DFT results

Compound, Theory, Remark, Result
dissociation step *Ru(CO)4 → *Ru(CO)3 + *CO on the (0001) facet of Ru, RPBE//rev-vdW-DF2, it probably has a faster way to split; an earlier saddle may be higher; the top lies below the separated reactants or products, activation barrier from the adsorbed reactant -0.13 eV; energy of the transition state relative to the gas-phase reactant -2.25 eV
dissociation step *Mo(CO)(NO) → *Mo(NO) + *CO on the (321) facet of Mo, r2SCAN+rVV10//rev-vdW-DF2, "the same calculation in rev-vdW-DF2 missed its lab check; a lower path, on which other bonds change too, may exist", activation barrier from the adsorbed reactant 0.85 eV